r2SCAN+rVV10 predicts that Hf(OMe)4 adsorbed on bare W(110) (undissociated, 0.88 molecules/nm²) has a shortest bond from adsorbate Hf to surface W of 2.76 Å, a shortest bond from adsorbate O to surface W of 2.09 Å, a largest change in Hf-O bond length on adsorption of 0.217 Å and a largest change in C-O bond length on adsorption of 0.032 Å.